Crystal & Space group & Case & Theory & Remark & Result \\
\hline
NbCs$_{2}$I$_{6}$ & Fm-3m & (110) biaxial strain, ε = +2.4% & PET-OMAD-S (machine-learned potential) & - & strain energy E$_{s}$ 3.126 meV/atom; direction-averaged in-plane stress σ$_{ip}$ (positive for tension) 0.506 GPa \\
Bi4STe5 & Cm & +2.25% shear strain between [010] and [001] & GFN1-xTB (tight binding) & - & strain energy E$_{s}$ 1.306 meV/atom; τ 0.644 GPa \\
BiInHg$_{2}$Sr & C2/m & (010) biaxial strain, ε = -1% & MACE-MPA-0 (machine-learned potential) & - & strain energy E$_{s}$ 0.639 meV/atom; direction-averaged in-plane stress σ$_{ip}$ (positive for tension) -0.330 GPa \\
Li3SeH & Pm-3m & +1% biaxial strain in the (111) plane & GGA-PBEsol & - & strain energy E$_{s}$ 0.564 meV/atom; direction-averaged in-plane stress σ$_{ip}$ (positive for tension) 1.032 GPa \\
Al$_{2}$CdZnCu$_{4}$Te$_{8}$ & Amm2 & (001) biaxial strain, ε = +1% & SevenNet-0 (machine-learned potential) & - & strain energy E$_{s}$ 0.582 meV/atom; direction-averaged in-plane stress σ$_{ip}$ (positive for tension) 0.329 GPa \\
CrTa$_{11}$ & Cmmm & (100) biaxial strain, ε = +1.6% & PET-OMat-S (machine-learned potential) & - & strain energy E$_{s}$ 4.355 meV/atom; direction-averaged in-plane stress σ$_{ip}$ (positive for tension) 2.526 GPa \\
TeO$_{3}$ (tellurium trioxide) & R-3c & [1-100], [11-20] shear strain component = +2.25% & SevenNet-l3i5 (machine-learned potential) & - & strain energy E$_{s}$ 1.891 meV/atom; τ 2.216 GPa \\
Pu4SeS3 & Pm-3m & +0.8% biaxial strain in the (001) plane & SevenNet-l3i5 (machine-learned potential) & - & strain energy E$_{s}$ 1.505 meV/atom; direction-averaged in-plane stress σ$_{ip}$ (positive for tension) 1.305 GPa \\
TaSrNO$_{2}$ & Pmc2$_{1}$ & uniaxial strain ε = +1% along [010] & PET-MAD-S 1.6 (machine-learned potential) & - & strain energy E$_{s}$ 0.780 meV/atom; tension-positive uniaxial stress 1.903 GPa \\
NiSrSO$_{6}$ & P312 & (0001) biaxial strain, ε = -0.5% & PET-OMAD-S (machine-learned potential) & - & strain energy E$_{s}$ 0.529 meV/atom; direction-averaged in-plane stress σ$_{ip}$ (positive for tension) -1.425 GPa \\
Co & P4132 & -4.5% biaxial strain in the (110) plane, other dimensions held & EAM (force field) & - & strain energy E$_{s}$ 73.08 meV/atom; direction-averaged in-plane stress σ$_{ip}$ (positive for tension) -26.06 GPa \\
Ta$_{4}$TiHf$_{3}$Si$_{4}$ & Amm2 & uniaxial strain ε = -3% along [010] & PET-OMat-S (machine-learned potential) & - & strain energy E$_{s}$ 17.15 meV/atom; tension-positive uniaxial stress -10.79 GPa \\
GaSc$_{4}$YN$_{6}$ & P2/m & uniaxial strain ε = +4.5% along [100] & SevenNet-l3i5 (machine-learned potential) & - & strain energy E$_{s}$ 19.86 meV/atom; tension-positive uniaxial stress 11.53 GPa \\
Mo$_{3}$Ti & Fm-3m & (111) biaxial strain, ε = +2% & MACE-MPA-0 (machine-learned potential) & - & strain energy E$_{s}$ 10.40 meV/atom; direction-averaged in-plane stress σ$_{ip}$ (positive for tension) 5.337 GPa \\
Hg$_{3}$CdSTe$_{3}$ & Amm2 & (001) biaxial strain, ε = -1% & r²SCAN & - & strain energy E$_{s}$ 0.857 meV/atom; direction-averaged in-plane stress σ$_{ip}$ (positive for tension) -0.392 GPa \\
Ti$_{2}$HfSe$_{6}$ & C2/m & (001) biaxial strain, ε = -1.6% & MACE-MPA-0 (machine-learned potential) & - & strain energy E$_{s}$ 2.846 meV/atom; direction-averaged in-plane stress σ$_{ip}$ (positive for tension) -1.170 GPa \\
CuNiLaSi$_{2}$ & P4/nmm & +1.5% (001) biaxial strain, out-of-plane dimension fixed & SevenNet-0 (machine-learned potential) & - & strain energy E$_{s}$ 5.319 meV/atom; direction-averaged in-plane stress σ$_{ip}$ (positive for tension) 3.297 GPa \\
Al$_{7}$Cu$_{2}$Ni$_{3}$Co$_{2}$ & Amm2 & -3% (010) biaxial strain, out-of-plane dimension fixed & MACE-MPA-0 (machine-learned potential) & - & strain energy E$_{s}$ 30.71 meV/atom; direction-averaged in-plane stress σ$_{ip}$ (positive for tension) -14.78 GPa \\
Al$_{8}$NbTi$_{3}$ & Cm & uniaxial strain ε = -1% along [010] & MACE-MPA-0 (machine-learned potential) & - & strain energy E$_{s}$ 0.602 meV/atom; tension-positive uniaxial stress -1.216 GPa \\
ordered In$_{0.5}$Al$_{0.5}$Te & Cm & uniaxial strain ε = -1.5% along [100] & GAM & doubtful: it relaxed to a cell whose proportions differ from the given one's by over 8% & strain energy E$_{s}$ 0.771 meV/atom; tension-positive uniaxial stress -0.400 GPa \\
Pt$_{2}$CoCr & P4/mmm & +4.5% (001) biaxial strain, out-of-plane dimension fixed & MACE-MPA-0 (machine-learned potential) & - & strain energy E$_{s}$ 76.66 meV/atom; direction-averaged in-plane stress σ$_{ip}$ (positive for tension) 17.24 GPa \\
Sc$_{3}$S$_{4}$ & C2/m & (010) biaxial strain, ε = -1.5% & PET-OMat-S (machine-learned potential) & - & strain energy E$_{s}$ 4.212 meV/atom; direction-averaged in-plane stress σ$_{ip}$ (positive for tension) -2.275 GPa \\
Ag$_{5}$PO$_{4}$F$_{2}$ & Amm2 & uniaxial strain ε = +1.5% along [100] & GGA-PBEsol & - & strain energy E$_{s}$ 0.580 meV/atom; tension-positive uniaxial stress 0.888 GPa \\
Mg$_{7}$Se$_{5}$Te$_{2}$ & R3m & uniaxial strain ε = +2% along [11-20] & PET-OMat-S (machine-learned potential) & - & strain energy E$_{s}$ 1.444 meV/atom; tension-positive uniaxial stress 0.795 GPa \\
W (tungsten) & Im-3m & uniaxial ε_[111] = -2.25%, ε$_{⊥}$ = 0 & WC & doubtful & strain energy E$_{s}$ 14.42 meV/atom \\
ordered Ta$_{1.5}$Nb$_{0.5}$O$_{5}$ & P1 & uniaxial strain ε = +3% along [100] & GGA-PBEsol & - & strain energy E$_{s}$ 5.059 meV/atom; tension-positive uniaxial stress 4.741 GPa \\
InZn$_{2}$Sb$_{2}$ & I4/mmm & (110) biaxial strain, ε = +1.2% & PET-MAD-S 1.6 (machine-learned potential) & - & strain energy E$_{s}$ 0.479 meV/atom; direction-averaged in-plane stress σ$_{ip}$ (positive for tension) 0.278 GPa \\
beta-diplatinum silicide & - & [0001], [1-100] shear strain component = +2.25% & MACE-MPA-0 (machine-learned potential) & - & strain energy E$_{s}$ 1.408 meV/atom; τ 1.346 GPa \\
Zn$_{3}$Pt$_{12}$Cr & P4/mmm & -1.5% (001) biaxial strain, out-of-plane dimension fixed & PET-OMat-S (machine-learned potential) & - & strain energy E$_{s}$ 8.626 meV/atom; direction-averaged in-plane stress σ$_{ip}$ (positive for tension) -6.880 GPa \\
Ti$_{2}$TaSe$_{4}$Te$_{2}$ & P3m1 & (0001) biaxial strain, ε = -1% & rev-vdW-DF2 & - & strain energy E$_{s}$ 2.111 meV/atom; direction-averaged in-plane stress σ$_{ip}$ (positive for tension) -1.186 GPa \\
IrCoAl2 & P4/mmm & +2% biaxial strain in the (001) plane & PET-OMat-S (machine-learned potential) & - & strain energy E$_{s}$ 11.09 meV/atom; direction-averaged in-plane stress σ$_{ip}$ (positive for tension) 6.863 GPa \\
Al2GeSe & I-42d & -2.4% biaxial strain in the (001) plane, other dimensions held & SevenNet-0 (machine-learned potential) & - & strain energy E$_{s}$ 10.47 meV/atom; direction-averaged in-plane stress σ$_{ip}$ (positive for tension) -3.112 GPa \\